Relaxed structures from a DFT study of interstitial O near the interface of amorphous Al2O3 on amorphous In3GaZn2O8

They can include metastable forms and reference structures, such as a clean host or a free molecule. Learned potentials proposed many of the starting structures, and made any amorphous part.

A periodic cell (Al52Ga10In30O159Zn20, charge +1, net moment 1 μB), relaxed in r2SCAN:
271
Lattice="11 0 0 0 11 0 0 0 26.1985" pbc="T T T"
O 7.532 9.473 0.249
O 0.325 10.065 0.214
In 8.23 3.519 0.394
In 2.538 3.736 0.646
O 5.532 7.153 0.623
Zn 6.935 0.237 0.819
Zn 3.59 0.327 0.776
O 9.212 5.185 1.004
Ga 5.715 5.262 1.048
In 3.46 7.448 1.107
In 9.394 9.121 1.072
O 5.96 3.189 1.158
O 1.314 7.731 1.169
O 3.838 5.212 1.419
In 0.075 6.034 1.415
Zn 0.036 2.411 1.628
O 9.169 2.231 1.695
O 3.264 9.665 1.741
O 3.281 2.027 1.915
Zn 1.328 9.716 1.962
O 1.031 3.961 2.279
O 5.836 0.105 2.431
O 9.44 7.498 2.393
O 0.849 0.777 2.563
O 8.841 10.528 2.562
Zn 8.437 5.749 2.698
In 5.311 2.115 2.791
O 6.507 5.626 2.756
O 3.94 7.256 3.175
Zn 4.102 5.18 3.411
Ga 10.307 0.089 3.517
Ga 2.321 1.529 3.464
Zn 8.855 2.743 3.507
O 0.555 6.505 3.615
O 0.233 9.438 3.634
In 4.273 9.455 3.566
O 7.151 1.978 3.92
O 9.431 4.516 3.992
Ga 10.187 7.74 4.099
In 7.253 10.702 4.125
O 4.68 3.517 4.215
O 6.136 8.932 4.229
O 3.537 0.367 4.274
In 0.631 4.426 4.318
Zn 2.298 7.116 4.275
O 10.048 1.534 4.583
In 6.376 6.89 4.556
O 2.632 5.283 4.817
O 1.761 2.558 4.889
O 8.517 7.138 4.975
O 2.925 8.711 5.214
Zn 1.162 9.489 5.381
O 8.869 10.186 5.515
In 6.315 2.882 5.607
O 6.829 4.997 5.662
O 10.832 8.098 5.891
Zn 4.315 0.486 6.031
O 6.352 0.505 5.969
In 8.938 5.024 6.014
In 3.159 3.848 6.131
O 0.085 4.824 6.322
O 5.134 6.925 6.272
In 9.149 1.069 6.429
Zn 1.181 1.55 6.513
O 4.53 2.354 6.616
O 8.145 2.974 6.718
In 8.86 8.433 6.783
O 1.21 10.627 6.888
Zn 0.373 6.567 7.053
In 3.845 8.253 7.104
Zn 5.862 5.48 7.307
O 10.627 1.885 7.552
O 9.345 6.467 7.591
O 4.301 10.296 7.61
O 2.123 2.837 7.707
O 1.743 7.764 7.892
O 7.133 8.77 7.883
O 4.151 4.698 8.021
In 6.412 10.78 7.985
O 8.331 0.572 8.324
Ga 0.889 9.466 8.25
In 3.993 2.524 8.68
In 7.763 2.791 8.8
O 5.938 1.71 8.946
O 6.84 4.824 8.889
O 10.143 9.186 8.872
In 0.407 3.075 9.014
Zn 8.649 5.629 9.15
O 4.344 7.993 9.196
O 9.473 3.901 9.638
Zn 2.174 7.549 9.85
In 6.508 8.12 9.753
O 1.797 9.666 9.876
In 3.94 10.102 9.855
In 9.34 0.074 10.044
O 3.236 1.066 9.954
In 4.606 5.262 9.97
O 6.066 10.128 10.23
O 8.413 7.219 10.325
O 10.842 1.447 10.399
O 1.814 3.825 10.375
Ga 10.076 8.081 10.505
Zn 1.485 0.505 10.644
O 0.436 6.884 10.61
O 4.587 3.302 10.708
O 7.988 1.672 10.807
Zn 5.975 1.753 10.934
O 5.9 6.477 11.042
O 3.12 6.373 11.08
O 9.87 9.642 11.535
Ga 2.968 2.848 11.567
In 9.306 2.962 11.649
In 1.352 5.34 11.847
Zn 7.635 6.095 11.828
O 3.845 9.512 11.997
O 2.151 1.352 12.299
In 4.507 7.458 12.309
O 10.915 3.746 12.503
O 7.956 4.392 12.532
Zn 5.72 10.267 12.585
O 5.447 1.158 12.654
O 9.193 7.048 12.769
O 6.353 8.415 12.771
O 2.863 4.143 12.888
O 10.236 0.806 13.373
Ga 10.297 9.842 13.379
O 8.976 8.084 13.544
Ga 0.967 1.464 13.654
In 2.642 9.512 13.693
O 0.688 8.61 13.756
O 0.725 5.758 13.884
O 3.433 7.525 14.014
Ga 5.985 1.935 14.209
O 5.745 3.8 14.227
Al 10.945 4.226 14.18
Al 7.58 4.161 14.256
O 7.814 2.346 14.434
Zn 3.923 4.438 14.37
O 1.544 0.008 14.623
In 7.101 8.559 14.687
O 6.348 10.498 14.678
O 0.863 2.864 14.81
Al 0.724 7.189 14.85
O 9.409 4.487 15
O 9.389 9.973 15.017
O 7.289 5.725 15.288
In 9.173 1.064 15.352
O 10.179 7.245 15.794
O 3.141 9.357 15.781
O 5.251 1.565 15.936
O 4.061 5.742 15.897
Al 3.641 7.599 15.869
Al 8.964 5.944 15.97
O 5.616 7.665 15.983
O 1.896 6.851 16.117
Al 6.126 0.056 16.329
O 2.991 3.518 16.297
Al 1.901 10.501 16.332
Al 5.785 5.839 16.385
Al 9.783 8.92 16.392
Al 1.229 2.639 16.585
Al 2.35 5.192 16.687
O 8.079 8.409 16.667
O 10.392 2.047 16.786
O 7.79 0.394 16.858
O 2.065 1.135 16.929
Al 4.532 2.859 16.964
O 0.611 4.327 17.033
O 0.339 9.678 16.951
O 5.748 4.165 17.2
O 5.5 9.821 17.421
Al 9.77 3.577 17.457
O 8.869 5.149 17.532
Al 6.527 8.247 17.537
O 8.032 2.88 17.871
O 3.828 7.724 17.878
O 6.61 6.384 17.983
Al 7.245 4.451 18.142
O 2.598 10.248 18.241
Al 7.88 1.229 18.404
O 2.515 5.315 18.442
Al 4.083 9.378 18.362
O 4.198 2.045 18.475
Al 2.533 1.139 18.748
Al 0.84 9.624 18.701
O 1.413 2.598 18.799
Al 2.693 6.958 18.986
Al 1.092 4.391 19.119
O 6.434 0.604 19.203
O 10.186 3.507 19.229
O 1.315 8.002 19.194
O 6.799 8.536 19.281
O 10.133 9.104 19.267
O 9.308 0.889 19.398
O 0.012 5.769 19.462
O 0.785 0.225 19.563
Al 10.867 1.856 19.551
Al 7.19 6.806 19.727
O 7.485 4.758 19.893
Al 10.642 7.452 19.934
Al 5.048 1.56 19.996
Al 9.414 5.055 20
O 8.902 6.826 20.063
O 4.505 9.367 20.157
Al 6.345 10 20.322
Al 9.447 10.352 20.281
O 3.327 0.9 20.426
O 3.409 6.783 20.577
O 1.815 4.327 20.915
O 5.901 6.401 20.895
O 5.891 2.85 20.982
O 7.942 10.217 21.091
O 0.418 1.916 21.284
Al 6.098 4.649 21.347
Al 4.799 7.777 21.326
O 5.534 0.378 21.416
Al 0.927 0.204 21.485
Al 3.763 10.49 21.506
O 0.12 7.441 21.647
O 2.045 9.834 21.552
O 9.813 4.646 21.669
Al 2.915 5.508 21.677
O 10.388 10.406 21.748
O 6.136 8.801 21.991
Al 1.344 3.107 22.106
O 4.332 4.578 22.225
Al 6.475 1.69 22.319
Al 1.669 8.169 22.41
Al 0.084 5.769 22.564
O 3.59 8.293 22.597
O 8.138 2.284 22.699
Al 7.525 9.578 22.683
O 7.152 4.854 22.844
O 1.86 6.319 22.831
O 2.733 2.412 23.012
Al 8.778 4.074 22.99
O 3.944 10.913 23.317
O 0.981 0.427 23.442
O 0.623 4.059 23.354
Al 10.416 10 23.448
Al 4.107 3.399 23.529
O 8.947 8.898 23.492
O 7.003 0.086 23.591
O 5.552 2.386 23.7
O 9.798 5.888 23.81
Al 2.616 0.863 23.896
O 0.713 8.815 23.876
O 4.961 6.437 24.073
Al 6.507 5.761 24.245
Al 4.099 7.905 24.225
Al 8.495 1.48 24.272
Al 9.204 7.377 24.444
Al 5.377 10.796 24.366
O 9.798 0.317 24.585
O 9.308 3.35 24.609
O 5.341 9.092 24.832
O 7.507 7.111 24.858
Al 0.031 3.859 24.979
O 3.969 3.382 25.309
Al 0.496 0.609 25.376
O 2.774 8.038 25.357
O 2.313 0.615 25.571
Al 5.647 2.578 25.604
O 6.547 4.598 25.579
Al 0.983 8.405 25.636
O 7.421 1.78 25.665
O 5.153 0.758 25.844
O 10.23 7.766 25.817
Al 6.505 8.209 25.842
O 0.434 2.337 25.868
O 0.986 4.96 25.98

A periodic cell (Al52Ga10In30O159Zn20, charge +1, net moment 1 μB), relaxed in r2SCAN:
271
Lattice="11 0 0 0 11 0 0 0 26.1985" pbc="T T T"
O 7.532 9.473 0.249
O 0.325 10.064 0.214
In 8.229 3.519 0.396
In 2.538 3.737 0.647
O 5.532 7.153 0.624
Zn 6.935 0.237 0.818
Zn 3.59 0.327 0.776
O 9.211 5.185 1.004
Ga 5.716 5.262 1.048
In 3.46 7.448 1.107
In 9.394 9.121 1.071
O 5.96 3.189 1.158
O 1.314 7.731 1.169
O 3.838 5.212 1.419
In 0.075 6.033 1.415
Zn 0.037 2.41 1.629
O 9.169 2.23 1.695
O 3.264 9.665 1.741
O 3.281 2.026 1.914
Zn 1.329 9.715 1.962
O 1.031 3.96 2.279
O 5.836 0.105 2.431
O 9.441 7.498 2.392
O 0.85 0.777 2.563
O 8.841 10.528 2.562
Zn 8.437 5.749 2.699
In 5.311 2.114 2.79
O 6.508 5.625 2.756
O 3.941 7.256 3.175
Zn 4.102 5.18 3.411
Ga 10.307 0.089 3.517
Ga 2.321 1.529 3.464
Zn 8.856 2.742 3.507
O 0.555 6.504 3.615
O 0.233 9.438 3.634
In 4.274 9.455 3.565
O 7.151 1.978 3.919
O 9.431 4.516 3.992
Ga 10.187 7.739 4.099
In 7.253 10.702 4.125
O 4.68 3.517 4.215
O 6.136 8.932 4.23
O 3.538 0.367 4.273
In 0.631 4.426 4.318
Zn 2.299 7.116 4.276
O 10.048 1.533 4.583
In 6.376 6.89 4.556
O 2.632 5.283 4.817
O 1.761 2.558 4.889
O 8.517 7.138 4.974
O 2.925 8.712 5.214
Zn 1.162 9.489 5.381
O 8.87 10.186 5.515
In 6.315 2.883 5.606
O 6.83 4.998 5.662
O 10.832 8.098 5.89
Zn 4.316 0.486 6.03
O 6.353 0.505 5.969
In 8.939 5.024 6.014
In 3.16 3.847 6.13
O 0.086 4.824 6.322
O 5.134 6.924 6.271
In 9.149 1.069 6.429
Zn 1.181 1.55 6.513
O 4.532 2.354 6.616
O 8.145 2.974 6.718
In 8.86 8.432 6.782
O 1.209 10.628 6.889
Zn 0.374 6.567 7.053
In 3.845 8.254 7.103
Zn 5.862 5.48 7.307
O 10.627 1.888 7.55
O 9.345 6.467 7.59
O 4.302 10.296 7.61
O 2.124 2.836 7.707
O 1.743 7.765 7.892
O 7.133 8.769 7.881
O 4.152 4.698 8.021
In 6.413 10.78 7.985
O 8.332 0.572 8.324
Ga 0.89 9.467 8.251
In 3.994 2.524 8.68
In 7.764 2.792 8.8
O 5.939 1.71 8.946
O 6.84 4.824 8.888
O 10.143 9.187 8.873
In 0.407 3.075 9.014
Zn 8.649 5.63 9.15
O 4.344 7.994 9.196
O 9.473 3.902 9.638
Zn 2.175 7.55 9.849
In 6.508 8.12 9.751
O 1.798 9.666 9.876
In 3.941 10.103 9.855
In 9.341 0.074 10.045
O 3.238 1.066 9.954
In 4.606 5.262 9.97
O 6.067 10.128 10.226
O 8.413 7.219 10.325
O 10.843 1.447 10.398
O 1.814 3.826 10.375
Ga 10.076 8.081 10.505
Zn 1.486 0.505 10.644
O 0.436 6.885 10.61
O 4.587 3.302 10.708
O 7.989 1.672 10.807
Zn 5.975 1.75 10.933
O 5.9 6.477 11.041
O 3.12 6.373 11.08
O 9.87 9.642 11.537
Ga 2.968 2.849 11.567
In 9.305 2.965 11.648
In 1.351 5.341 11.847
Zn 7.634 6.098 11.829
O 3.848 9.513 11.999
O 2.151 1.353 12.299
In 4.508 7.458 12.309
O 10.915 3.746 12.503
O 7.956 4.394 12.532
Zn 5.719 10.266 12.595
O 5.448 1.159 12.655
O 9.194 7.048 12.769
O 6.354 8.412 12.771
O 2.863 4.144 12.888
O 10.237 0.806 13.374
Ga 10.297 9.843 13.379
O 8.978 8.083 13.545
Ga 0.967 1.464 13.653
In 2.642 9.512 13.693
O 0.688 8.611 13.757
O 0.725 5.758 13.884
O 3.434 7.525 14.014
Ga 5.984 1.94 14.208
O 5.745 3.803 14.227
Al 10.945 4.227 14.18
Al 7.582 4.163 14.257
O 7.814 2.347 14.434
Zn 3.922 4.44 14.37
O 1.546 0.008 14.623
In 7.102 8.555 14.688
O 6.346 10.493 14.678
O 0.863 2.865 14.81
Al 0.724 7.189 14.85
O 9.409 4.488 14.999
O 9.39 9.973 15.018
O 7.29 5.726 15.289
In 9.173 1.065 15.352
O 10.179 7.246 15.795
O 3.142 9.357 15.781
O 5.251 1.565 15.934
O 4.061 5.742 15.898
Al 3.641 7.599 15.87
Al 8.965 5.944 15.971
O 5.616 7.665 15.984
O 1.896 6.851 16.117
Al 6.125 0.055 16.327
O 2.992 3.518 16.297
Al 1.901 10.502 16.332
Al 5.785 5.839 16.386
Al 9.784 8.921 16.393
Al 1.229 2.639 16.585
Al 2.35 5.192 16.688
O 8.079 8.409 16.668
O 10.392 2.047 16.785
O 7.789 0.395 16.857
O 2.065 1.136 16.929
Al 4.533 2.858 16.963
O 0.612 4.327 17.032
O 0.34 9.678 16.951
O 5.749 4.165 17.199
O 5.5 9.822 17.421
Al 9.77 3.577 17.457
O 8.869 5.148 17.532
Al 6.527 8.247 17.538
O 8.032 2.88 17.871
O 3.828 7.724 17.879
O 6.611 6.384 17.984
Al 7.245 4.451 18.143
O 2.599 10.249 18.241
Al 7.88 1.228 18.404
O 2.515 5.315 18.442
Al 4.083 9.379 18.363
O 4.199 2.045 18.474
Al 2.533 1.139 18.748
Al 0.84 9.624 18.702
O 1.413 2.598 18.799
Al 2.693 6.958 18.986
Al 1.092 4.391 19.12
O 6.434 0.603 19.203
O 10.186 3.507 19.229
O 1.315 8.003 19.194
O 6.799 8.536 19.282
O 10.133 9.104 19.266
O 9.309 0.889 19.398
O 0.012 5.769 19.462
O 0.785 0.225 19.563
Al 10.867 1.856 19.551
Al 7.19 6.806 19.727
O 7.485 4.758 19.894
Al 10.642 7.452 19.934
Al 5.049 1.56 19.996
Al 9.414 5.054 20
O 8.902 6.826 20.063
O 4.505 9.367 20.158
Al 6.345 10 20.322
Al 9.447 10.352 20.281
O 3.327 0.9 20.426
O 3.409 6.783 20.577
O 1.815 4.327 20.916
O 5.901 6.401 20.895
O 5.891 2.85 20.982
O 7.942 10.217 21.091
O 0.418 1.916 21.284
Al 6.099 4.649 21.348
Al 4.799 7.777 21.326
O 5.534 0.379 21.416
Al 0.927 0.204 21.485
Al 3.763 10.49 21.506
O 0.12 7.441 21.647
O 2.045 9.834 21.552
O 9.814 4.646 21.668
Al 2.915 5.508 21.678
O 10.388 10.405 21.747
O 6.136 8.801 21.991
Al 1.344 3.107 22.107
O 4.332 4.578 22.226
Al 6.475 1.69 22.32
Al 1.669 8.169 22.41
Al 0.084 5.769 22.564
O 3.589 8.293 22.598
O 8.139 2.285 22.7
Al 7.525 9.578 22.683
O 7.153 4.855 22.844
O 1.859 6.319 22.832
O 2.733 2.412 23.013
Al 8.78 4.077 22.991
O 3.944 10.913 23.316
O 0.981 0.426 23.442
O 0.622 4.058 23.354
Al 10.416 10 23.448
Al 4.107 3.398 23.53
O 8.947 8.898 23.492
O 7.003 0.086 23.591
O 5.553 2.387 23.701
O 9.796 5.886 23.809
Al 2.616 0.862 23.896
O 0.714 8.815 23.876
O 4.961 6.437 24.073
Al 6.507 5.761 24.245
Al 4.099 7.905 24.225
Al 8.497 1.482 24.272
Al 9.204 7.376 24.444
Al 5.377 10.796 24.366
O 9.798 0.317 24.585
O 9.309 3.35 24.61
O 5.341 9.092 24.832
O 7.507 7.111 24.858
Al 0.032 3.858 24.98
O 3.969 3.381 25.309
Al 0.496 0.608 25.376
O 2.774 8.038 25.357
O 2.313 0.614 25.571
Al 5.647 2.578 25.604
O 6.547 4.599 25.579
Al 0.984 8.405 25.636
O 7.421 1.78 25.665
O 5.153 0.758 25.844
O 10.23 7.765 25.816
Al 6.504 8.209 25.842
O 0.434 2.336 25.868
O 0.986 4.959 25.98

A periodic cell (Al52Ga10In30O159Zn20, charge +1, net moment 1 μB), relaxed in r2SCAN:
271
Lattice="11 0 0 0 11 0 0 0 26.1985" pbc="T T T"
O 0.334 10.071 0.217
O 7.537 9.473 0.259
In 8.245 3.517 0.397
In 2.548 3.754 0.632
O 5.548 7.155 0.627
Zn 6.926 0.235 0.815
Zn 3.595 0.344 0.777
O 9.224 5.186 1.013
Ga 5.731 5.267 1.048
In 3.474 7.455 1.103
In 9.394 9.115 1.089
O 5.975 3.199 1.162
O 1.324 7.734 1.174
O 3.852 5.219 1.415
In 0.086 6.04 1.423
Zn 0.048 2.452 1.621
O 9.184 2.247 1.722
O 3.275 9.677 1.738
O 3.295 2.051 1.909
Zn 1.34 9.715 1.955
O 1.037 4.002 2.279
O 5.845 0.116 2.442
O 9.433 7.502 2.428
O 0.862 0.806 2.548
O 8.849 10.532 2.577
Zn 8.45 5.739 2.708
In 5.327 2.128 2.799
O 6.519 5.627 2.768
O 3.954 7.262 3.168
Zn 4.12 5.193 3.406
Ga 10.331 0.12 3.483
Ga 2.336 1.55 3.452
Zn 8.87 2.748 3.537
O 0.563 6.534 3.64
O 0.235 9.456 3.627
In 4.296 9.471 3.557
O 7.163 1.98 3.941
O 9.435 4.525 4.019
Ga 10.182 7.755 4.134
In 7.266 10.705 4.141
O 4.696 3.534 4.219
O 6.157 8.931 4.214
O 3.544 0.385 4.265
In 0.639 4.456 4.323
Zn 2.319 7.137 4.277
O 10.05 1.511 4.61
In 6.401 6.894 4.564
O 2.651 5.307 4.825
O 1.765 2.586 4.867
O 8.528 7.14 5.035
O 2.976 8.722 5.212
Zn 1.201 9.486 5.338
In 6.329 2.883 5.629
O 8.82 10.158 5.587
O 6.835 4.997 5.692
O 10.84 8.129 5.917
Zn 4.3 0.503 6.032
O 6.338 0.498 5.979
In 3.173 3.866 6.124
In 8.947 5.036 6.053
O 0.091 4.833 6.333
O 5.212 6.989 6.316
In 9.144 1.046 6.454
Zn 1.192 1.559 6.47
O 4.529 2.372 6.611
O 8.173 2.97 6.737
O 1.315 10.64 6.824
In 8.848 8.426 6.86
Zn 0.394 6.579 7.049
In 3.895 8.292 7.127
Zn 5.859 5.494 7.323
O 10.668 1.751 7.592
O 4.288 10.337 7.628
O 2.118 2.855 7.677
O 9.367 6.468 7.658
O 1.804 7.775 7.846
In 6.406 10.773 7.995
O 4.192 4.718 8.093
O 7.2 8.785 8.111
Ga 0.946 9.482 8.168
O 8.318 0.588 8.361
In 3.985 2.579 8.674
In 7.769 2.783 8.825
O 10.189 9.227 8.803
O 5.928 1.747 8.905
O 6.861 4.821 8.917
In 0.395 3 9.016
Zn 8.639 5.649 9.242
O 4.36 8.094 9.283
O 9.482 3.877 9.619
Zn 2.368 7.517 9.771
O 1.791 9.691 9.812
In 3.916 10.15 9.875
O 3.185 1.129 10.009
In 9.304 0.07 10.084
In 4.92 5.17 10.057
In 6.6 8.269 10.063
O 6.024 10.326 10.216
Ga 10.209 8.081 10.33
O 1.863 3.619 10.357
O 8.56 7.224 10.445
O 10.798 1.425 10.48
O 0.593 6.927 10.519
Zn 1.382 0.382 10.684
O 4.669 3.227 10.738
Zn 6.016 1.543 10.909
O 7.994 1.669 10.859
O 3.26 6.256 11.013
O 6.062 6.492 11.165
Ga 3.038 2.518 11.454
O 9.93 9.544 11.534
In 1.463 5.258 11.614
In 9.306 3.03 11.689
O 3.677 9.517 11.995
Zn 7.926 6.346 12.146
O 2.065 1.179 12.332
In 4.503 7.479 12.252
O 10.844 4.201 12.364
O 6.277 8.639 12.549
O 5.204 1.243 12.65
O 7.954 4.487 12.564
O 3.163 3.918 12.725
Zn 5.444 10.361 12.79
Ga 9.921 8.934 13.304
O 10.134 1.968 13.543
O 8.671 7.572 13.505
Ga 0.939 1.413 13.711
O 1.852 5.598 13.742
O 0.604 8.253 13.75
In 2.437 9.397 13.668
O 3.571 7.604 14.028
Al 10.757 3.836 14.089
Ga 5.788 2.063 14.171
O 5.628 3.912 14.225
Al 7.482 4.173 14.251
O 7.602 2.357 14.423
Zn 3.766 4.481 14.443
O 0.583 5.45 14.441
In 7.063 8.494 14.543
O 1.239 10.864 14.593
O 1.158 2.921 14.724
O 6.271 10.431 14.65
O 9.434 9.992 14.776
O 9.344 4.4 15.012
Al 0.659 7.093 15.083
In 9.073 1.126 15.243
O 7.247 5.705 15.311
O 3.03 9.382 15.736
O 5.194 1.57 15.911
Al 8.934 5.91 15.92
O 10.106 7.272 15.907
Al 3.659 7.652 15.884
O 4.042 5.79 15.952
O 5.615 7.694 15.953
O 1.922 6.905 16.234
Al 6.098 0.061 16.27
O 3.032 3.556 16.33
Al 9.702 9.018 16.305
Al 1.796 10.511 16.309
Al 5.771 5.86 16.4
Al 1.267 2.673 16.52
O 10.411 2.108 16.62
O 8.014 8.589 16.587
Al 2.374 5.216 16.743
O 7.779 0.412 16.786
O 2.055 1.145 16.873
Al 4.552 2.869 16.979
O 0.243 9.722 16.956
O 0.656 4.319 17.097
O 5.752 4.178 17.219
Al 9.787 3.578 17.42
O 5.456 9.869 17.4
O 8.879 5.147 17.51
Al 6.518 8.309 17.492
O 8.048 2.869 17.828
O 3.843 7.769 17.886
O 6.63 6.43 17.954
Al 7.272 4.444 18.12
O 2.555 10.261 18.222
Al 7.886 1.221 18.36
Al 4.064 9.424 18.373
O 4.199 2.033 18.467
O 2.542 5.326 18.489
Al 2.53 1.138 18.728
Al 0.796 9.625 18.701
O 1.418 2.574 18.824
Al 2.699 6.986 18.983
Al 1.094 4.384 19.105
O 6.447 0.614 19.188
O 10.179 3.494 19.209
O 1.303 8.008 19.176
O 6.805 8.575 19.249
O 10.122 9.101 19.303
O 9.313 0.885 19.359
O 0.012 5.76 19.467
O 0.763 0.215 19.583
Al 10.871 1.859 19.568
Al 7.191 6.839 19.687
O 7.485 4.749 19.87
Al 10.636 7.447 19.931
Al 5.052 1.562 19.988
Al 9.411 5.05 19.988
O 8.896 6.822 20.052
O 4.506 9.385 20.157
Al 6.354 10.016 20.311
Al 9.452 10.368 20.287
O 3.33 0.892 20.412
O 3.406 6.811 20.58
O 1.816 4.329 20.916
O 5.908 6.416 20.863
O 5.889 2.858 20.973
O 7.943 10.242 21.093
O 0.412 1.918 21.301
Al 6.109 4.663 21.32
Al 4.805 7.788 21.318
O 5.54 0.389 21.41
Al 0.924 0.203 21.492
Al 3.763 10.496 21.507
O 0.126 7.44 21.643
O 2.046 9.838 21.563
O 9.809 4.648 21.664
Al 2.918 5.516 21.663
O 10.379 10.422 21.765
O 6.147 8.806 21.981
Al 1.352 3.111 22.105
O 4.341 4.594 22.214
Al 6.476 1.703 22.307
Al 1.674 8.169 22.409
Al 0.091 5.77 22.555
O 3.602 8.305 22.599
O 8.141 2.282 22.695
Al 7.533 9.585 22.678
O 7.156 4.86 22.83
O 1.869 6.323 22.828
O 2.744 2.419 23.009
Al 8.776 4.065 22.978
O 0.628 4.063 23.349
O 3.951 10.924 23.319
O 0.988 0.428 23.456
Al 4.119 3.412 23.518
O 8.948 8.902 23.498
Al 10.418 10.003 23.459
O 7.011 0.09 23.596
O 5.563 2.397 23.697
O 9.823 5.895 23.817
Al 2.623 0.874 23.9
O 0.712 8.811 23.88
O 4.972 6.442 24.083
Al 6.518 5.761 24.238
Al 4.107 7.91 24.224
Al 8.489 1.471 24.267
Al 9.217 7.38 24.446
Al 5.383 10.802 24.366
O 9.8 0.321 24.593
O 9.305 3.361 24.605
O 5.35 9.097 24.833
O 7.519 7.108 24.858
Al 0.027 3.88 24.97
O 3.981 3.395 25.301
Al 0.5 0.622 25.378
O 2.782 8.045 25.359
O 2.318 0.641 25.578
Al 5.659 2.593 25.601
O 6.558 4.596 25.575
Al 0.988 8.409 25.638
O 7.43 1.782 25.671
O 5.161 0.768 25.844
O 10.232 7.77 25.832
Al 6.515 8.208 25.837
O 0.428 2.354 25.865
O 0.992 4.972 25.976
